formula	system	functional	remark	¹⁷O quadrupolar coupling constant C_Q [MHz]	EFG asymmetry parameter η
low-density amorphous InGaZnO4 (5.53 g/cm³)	O atom (bonded to 2 In and 1 Zn at 1.97 to 2.09 Å), quenched sample no. 7, free of defects	r2SCAN meta-GGA	such values missed their lab check; a learned potential made the glass	4.98	0.37